First-principles data

Sc3GaN2 (P63/mmc), (20-21) surface
functional: DFT-LDA
surface energy σ: 1.68 J m⁻²

tetragonal Ba24Si7O36(AsO4) (I-4m2, No. 119)
functional: r²SCAN0
remark: the magnetic order is undecided
maximum local magnetic moment: 0.16 μB
net magnetization: 0.01 T